DFT results

trigonal CsPbBiI₆ (P312, trigonal) / r2SCAN (remark: without LO-TO splitting) / maximum zone-center phonon frequency (no LO-TO splitting): 120 cm⁻¹
Fe5SiAs (P4/mmm), -3% biaxial strain in the (001) plane / PBEsol+SOC / average DOS within approximately ±0.2 eV of the Fermi level: 1.066 states/eV per atom / largest single-site spin moment (m_max): 2.023 Bohr magnetons / maximum absolute m_orb over all atomic sites: 0.056 Bohr magnetons
orthorhombic SrPtO₃ (Imma, orthorhombic), -2% isotropic strain within the (100) plane / HLE17 / computed VBM–CBM gap: 0.33 eV
orthorhombic Ti₆Nb₂VZn₃ (Cmmm, orthorhombic), +1.2% isotropic strain within the (001) plane / HISS / atomic volume: 16.3 Å³ per atom
trigonal SrGe₂Te₃ (P3̄m1, trigonal) / r2SCAN (remark: doubtful) / ⟨ε∞⟩: 17.61 / zero-frequency electronic refractive index (directional average): 4.196
CsNaIn2Br4 (P2/m) / HSE06 / formation energy from the elements: -1.24 eV atom⁻¹
monoclinic LiTl₄Br₃I₂ (C2/m, monoclinic) / HSE06 / formation energy from the elements: -1.01 eV atom⁻¹
hexagonal Sc₂GeO (P6₃/mmc, hexagonal) / PBEsol / average DOS within approximately ±0.2 eV of the Fermi level: 0.465 states/eV per atom / Voigt–Reuss–Hill shear modulus: 77.30 GPa / Hill Young's modulus EH: 193.1 GPa / elastic constant C11: 206.2 GPa / elastic constant C12: 70.69 GPa / elastic constant C13: 92.03 GPa
trigonal LuAu₂AgGa₂ (P3̄m1, trigonal) / r2SCAN / average DOS within approximately ±0.2 eV of the Fermi level: 0.384 states/eV per atom / Drude ħω_p (rms average over x, y and z): 6.503 eV / Drude plasma frequency for light polarized in the basal plane: 6.382 eV / bare c-axis plasma frequency ωp,c: 6.738 eV / direction-averaged resistivity scaling figure of merit (ρ0λ): 10.60 10⁻¹⁶ Ω m² / ρ0λ within the basal plane: 10.66 10⁻¹⁶ Ω m²
tetragonal SnSi₂ (I4₁/amd, tetragonal) / r2SCAN (remark: without LO-TO splitting) / maximum zone-center phonon frequency (no LO-TO splitting): 437 cm⁻¹
trigonal GaAl₂P₂As (P3m1, trigonal), -1% [112̄0] uniaxial strain / PBEsol / computed min. direct gap: 1.493 eV
monoclinic AlAgCu₂ (P2/m, monoclinic), in the NiAgCu₂ lattice / PBEsol / average DOS within approximately ±0.2 eV of the Fermi level: 0.288 states/eV per atom / mean magnitude of the group velocity on the Fermi surface: 8.950 10⁵ m/s / Drude ħω_p (rms average over x, y and z): 7.971 eV / direction-averaged resistivity scaling figure of merit (ρ0λ): 8.297 10⁻¹⁶ Ω m²